Calculated properties

LAK on r²SCAN geometries run on amorphous In-Ga-Zn oxide (In:Ga:Zn = 1:3:6), Zn atom (bonded to 4 O and 1 H; to 4 O without the defect; 1.83 Å from the defect) at an O vacancy holding one H (charge -1; as H on metal; the missing O was bonded to 1 In and 2 Zn; nearest metals Zn at 1.8 Å, In at 2.1 Å, Zn at 2.8 Å, Zn at 2.8 Å and Zn at 3.0 Å) (remark: such values missed their lab check; a learned potential made the glass; it may ionize in a larger cell; metals trap two of the electrons, and in HSE06 such forms are almost never as stable as charge +1) finished: ⁶⁷Zn C_Q = -10.9 MHz
HSE06 on r²SCAN geometries run on amorphous ternary oxide containing indium and zinc in a mole ratio of 1 to 2, Zn atom (bonded to 4 O; 3.78 Å from the defect) at interstitial H (charge -1; as H on metal; nearest metals Zn at 1.7 Å, Zn at 1.8 Å, In at 2.1 Å, Zn at 3.1 Å and Zn at 3.7 Å) (remark: such values missed their lab check; a learned potential made the glass; usually not the lowest form at this charge) finished: ⁶⁷Zn C_Q = -13.5 MHz
LAK on r²SCAN geometries run on amorphous In-Zn oxide (In:Zn = 1:3), Zn atom (bonded to 4 O; 2.77 Å from the defect) at interstitial H (charge -1; as a hydroxyl; nearest metals Zn at 2.3 Å, Zn at 2.4 Å, In at 2.7 Å, Zn at 2.7 Å and Zn at 2.8 Å) (remark: such values missed their lab check; a learned potential made the glass; it may ionize in a larger cell; metals trap two of the electrons, and in HSE06 such forms are almost never as stable as charge +1) finished: ⁶⁷Zn C_Q = 27.4 MHz
HSE06 on r²SCAN geometries run on amorphous Ga-Zn oxide (Ga:Zn = 5:1), Zn atom (bonded to 4 O at 1.94 to 2.04 Å), defect-free, quenched sample 2 (remark: such values missed their lab check; a learned potential made the glass) finished: ⁶⁷Zn C_Q = -16.9 MHz
HSE06 on r²SCAN geometries run on amorphous indium gallium zinc oxide with an atomic ratio of In:Ga:Zn = 2:1:1, Zn atom (bonded to 4 O at 1.89 to 2.16 Å), no defects, quench #1 (remark: such values missed their lab check; a learned potential made the glass) finished: ⁶⁷Zn C_Q = 48.3 MHz
LAK on r²SCAN geometries run on amorphous indium gallium zinc oxide with an atomic ratio of In:Ga:Zn = 1:1:4, Zn atom (bonded to 5 O; to 4 O without the defect; 3.85 Å from the defect) at an O vacancy holding two H (charge +2; as one H on metal and a hydroxyl; the missing O was bonded to 2 Ga and 1 Zn; nearest metals Ga at 1.8 Å, Zn at 1.9 Å, Ga at 2.0 Å, Ga at 3.2 Å and Ga at 3.4 Å) (remark: such values missed their lab check; a learned potential made the glass) finished: ⁶⁷Zn C_Q = -18.8 MHz
r²SCAN run on amorphous InGaZnO4 (a-InGaZnO4), Zn atom (bonded to 4 O; 2.34 Å from the defect) at an O vacancy holding one H (charge -1; as H on metal; the missing O was bonded to 1 In and 2 Ga; nearest metals Ga at 1.5 Å, Zn at 1.6 Å, Zn at 2.3 Å, Ga at 2.5 Å and Ga at 3.0 Å) (remark: such values missed their lab check; a learned potential made the glass; metals trap two of the electrons, and in HSE06 such forms are almost never as stable as charge +1; the sign means little, as η is near 1) finished: ⁶⁷Zn C_Q = 30.1 MHz, electric field gradient asymmetry parameter = 0.92
LAK on r²SCAN geometries run on amorphous indium gallium zinc oxide with an atomic ratio of In:Ga:Zn = 1:3:2, Zn atom (bonded to 4 O; 3.52 Å from the defect) at interstitial H (charge -1; as H on metal; nearest metals Zn at 1.9 Å, In at 1.9 Å, Ga at 2.6 Å, In at 2.8 Å and Zn at 2.8 Å) (remark: such values missed their lab check; a learned potential made the glass; usually not the lowest form at this charge; includes a lasting rearrangement of the glass) finished: ⁶⁷Zn C_Q = 17.9 MHz
r²SCAN run on amorphous ternary oxide containing gallium and zinc in a mole ratio of 1 to 5, Zn atom (bonded to 4 O at 1.90 to 2.03 Å), no defects, quench #1 (remark: such values missed their lab check; a learned potential made the glass) finished: ⁶⁷Zn C_Q = -24.9 MHz, electric field gradient asymmetry parameter = 0.72
HSE06 on r²SCAN geometries run on amorphous In-Zn oxide (In:Zn = 1:5), Zn atom (bonded to 4 O at 1.99 to 2.09 Å), defect-free, quenched sample 1 (remark: such values missed their lab check; a learned potential made the glass) finished: ⁶⁷Zn C_Q = 28.8 MHz
HSE06 on r²SCAN geometries run on amorphous In-Ga-Zn oxide (In:Ga:Zn = 3:1:2), Zn atom (bonded to 5 O; 3.12 Å from the defect) at interstitial H (charge -1; as H on metal; nearest metals Zn at 1.6 Å, In at 2.1 Å, Zn at 2.6 Å, Zn at 2.7 Å and Zn at 3.1 Å) (remark: such values missed their lab check; a learned potential made the glass; usually not the lowest form at this charge) finished: ⁶⁷Zn C_Q = -20.6 MHz
r²SCAN run on amorphous ternary oxide containing indium and zinc in a mole ratio of 5 to 1, Zn atom (bonded to 4 O at 1.89 to 2.01 Å), no defects, quench #2 (remark: such values missed their lab check; a learned potential made the glass) finished: ⁶⁷Zn C_Q = -14.5 MHz, electric field gradient asymmetry parameter = 0.80
r²SCAN run on amorphous In-Ga-Zn oxide (In:Ga:Zn = 2:1:2), Zn atom (bonded to 4 O; 3.30 Å from the defect) at interstitial H (charge -1; as a hydroxyl; nearest metals Zn at 2.4 Å, In at 2.5 Å, Zn at 2.7 Å, Zn at 2.7 Å and In at 2.9 Å) (remark: such values missed their lab check; a learned potential made the glass; metals trap two of the electrons, and in HSE06 such forms are almost never as stable as charge +1; includes a lasting rearrangement of the glass) finished: ⁶⁷Zn C_Q = 28.4 MHz, electric field gradient asymmetry parameter = 0.74
HSE06 on r²SCAN geometries run on amorphous Ga-Zn oxide (Ga:Zn = 1:2), Zn atom (bonded to 4 O; 3.14 Å from the defect) at interstitial H (charge -1; as a hydroxyl; nearest metals Ga at 2.3 Å, Ga at 2.5 Å, Ga at 2.6 Å, Zn at 3.1 Å and Zn at 3.1 Å) (remark: such values missed their lab check; a learned potential made the glass; metals trap two of the electrons, and in HSE06 such forms are almost never as stable as charge +1) finished: ⁶⁷Zn C_Q = -16.3 MHz
HSE06 on r²SCAN geometries run on amorphous ternary oxide containing gallium and zinc in a mole ratio of 2 to 1, Zn atom (bonded to 4 O; 3.32 Å from the defect) at an O vacancy holding one H (charge -1; as H on metal; the missing O was bonded to 3 Ga; nearest metals Ga at 1.8 Å, Ga at 2.4 Å, Ga at 2.5 Å, Ga at 2.6 Å and Zn at 3.0 Å) (remark: such values missed their lab check; a learned potential made the glass; metals trap two of the electrons, and in HSE06 such forms are almost never as stable as charge +1) finished: ⁶⁷Zn C_Q = 27.5 MHz
HSE06 on r²SCAN geometries run on amorphous Ga-Zn oxide (Ga:Zn = 1:1), Zn atom (bonded to 4 O and 1 H; to 4 O without the defect; 1.89 Å from the defect) at interstitial H (charge -1; as H on metal; nearest metals Zn at 1.7 Å, Zn at 1.9 Å, Ga at 2.4 Å, Ga at 3.2 Å and Zn at 3.3 Å) (remark: such values missed their lab check; a learned potential made the glass; usually not the lowest form at this charge) finished: ⁶⁷Zn C_Q = -16.6 MHz
LAK on r²SCAN geometries run on amorphous In-Ga-Zn oxide (In:Ga:Zn = 4:1:1), Zn atom (bonded to 5 O; 2.44 Å from the defect) at an O vacancy holding one H (charge +1; as H on metal; the missing O was bonded to 2 In, 1 Ga and 1 Zn; nearest metals In at 2.1 Å, Ga at 2.1 Å, In at 2.2 Å, Zn at 2.4 Å and Zn at 3.4 Å) (remark: such values missed their lab check; a learned potential made the glass) finished: ⁶⁷Zn C_Q = -37.3 MHz
LAK on r²SCAN geometries run on amorphous In-Ga-Zn oxide (In:Ga:Zn = 2:2:1), Zn atom (bonded to 5 O at 1.99 to 2.44 Å), defect-free, quenched sample 6 (remark: such values missed their lab check; a learned potential made the glass) finished: ⁶⁷Zn C_Q = -16.9 MHz
r²SCAN run on amorphous indium gallium zinc oxide with an atomic ratio of In:Ga:Zn = 1:1:2, Zn atom (bonded to 4 O; 3.63 Å from the defect) at interstitial H (charge -1; as a hydroxyl; nearest metals Ga at 2.5 Å, Zn at 2.8 Å, In at 2.9 Å, Ga at 3.0 Å and Zn at 3.3 Å) (remark: such values missed their lab check; a learned potential made the glass; metals trap two of the electrons, and in HSE06 such forms are almost never as stable as charge +1; includes a lasting rearrangement of the glass) finished: ⁶⁷Zn C_Q = 26.5 MHz, electric field gradient asymmetry parameter = 0.83
HSE06 on r²SCAN geometries run on amorphous indium gallium zinc oxide with an atomic ratio of In:Ga:Zn = 4:2:3, Zn atom (bonded to 4 O at 1.92 to 2.11 Å), no defects, quench #6 (remark: such values missed their lab check; a learned potential made the glass) finished: ⁶⁷Zn C_Q = 52.0 MHz
HSE06 on r²SCAN geometries run on amorphous ternary oxide containing indium and zinc in a mole ratio of 2 to 1, Zn atom (bonded to 4 O at 1.90 to 2.10 Å), no defects, quench #2 (remark: such values missed their lab check; a learned potential made the glass) finished: ⁶⁷Zn C_Q = 20.3 MHz